the V5Ni(010) surface [Cmmm] (slab thickness = 12.0 Å) was studied in r2SCAN meta-GGA, where its mean distance to the nearest neighbour equals 2.452 Å, its distance between the film's outermost nuclei equals 9.916 Å and its shortest distance between two atoms equals 2.417 Å.

Within r2SCAN meta-GGA, the RhTeS2(11-20) surface [R-3m] (slab thickness = 10.6 Å) is found to have a mean distance to the nearest neighbour of 2.402 Å, a distance between the film's outermost nuclei of 8.797 Å and a shortest distance between two atoms of 2.242 Å.

the BaCdBiF(100) surface [P4/nmm] (slab thickness = 6.9 Å) was studied in HSE06 hybrid DFT, where its mean distance to the nearest neighbour equals 2.730 Å, its distance between the film's outermost nuclei equals 5.352 Å and its shortest distance between two atoms equals 2.519 Å.

Within HSE06 hybrid DFT, the ZnO(100) surface [Pbca] (slab thickness = 8.2 Å) is found to have a mean distance to the nearest neighbour of 1.887 Å, a distance between the film's outermost nuclei of 5.847 Å and a shortest distance between two atoms of 1.840 Å.

Within r2SCAN meta-GGA, the Ti6BP2(10-10) surface [P-62m] (slab thickness = 11.3 Å) is found to have a mean distance to the nearest neighbour of 2.440 Å, a distance between the film's outermost nuclei of 9.864 Å and a shortest distance between two atoms of 2.301 Å.

the Ga6Sn(100) surface [P4/nbm] (slab thickness = 8.6 Å) was studied in r2SCAN meta-GGA, where its mean distance to the nearest neighbour equals 2.650 Å, its distance between the film's outermost nuclei equals 6.968 Å and its shortest distance between two atoms equals 2.554 Å.

the WRu2Zn(110) surface [Fm-3m] (slab thickness = 6.4 Å) was studied in r2SCAN meta-GGA, where its mean distance to the nearest neighbour equals 2.558 Å, its distance between the film's outermost nuclei equals 5.055 Å and its shortest distance between two atoms equals 2.520 Å.

A slab cut parallel to the (100) plane of LaAu2ZnAl (ca. 8 Å thick, outermost aluminum exchanged for gallium) was studied in DFT (PBEsol), where its mean distance to the nearest neighbour equals 2.656 Å, its height between the outermost atoms equals 6.535 Å and its distance from a replaced site to the nearest atom of the rest of the film equals 2.509 Å.

the La3ScO6(010) surface [Amm2] (slab thickness = 14.0 Å) was studied in HSE06 hybrid DFT, where its mean distance to the nearest neighbour equals 2.168 Å, its distance between the film's outermost nuclei equals 12.72 Å and its shortest distance between two atoms equals 1.858 Å.

the Mg4Pd2GaAl(11-20) surface [P-6m2] (slab thickness = 4.4 Å) was studied in r2SCAN meta-GGA, where its mean distance to the nearest neighbour equals 2.617 Å, its distance between the film's outermost nuclei equals 2.478 Å and its shortest distance between two atoms equals 2.408 Å.

The (100) surface of CoPd3Ni4 [I4/mmm] (5.5 Å film) was studied in r2SCAN meta-GGA, where its mean distance to the nearest neighbour equals 2.490 Å, its distance between the film's outermost nuclei equals 3.904 Å and its shortest distance between two atoms equals 2.394 Å.

Within r2SCAN meta-GGA, the (100) surface of YZnSn2 [P4/nmm] (4.3 Å film) is found to have a mean distance to the nearest neighbour of 2.769 Å, a distance between the film's outermost nuclei of 3.140 Å and a shortest distance between two atoms of 2.610 Å.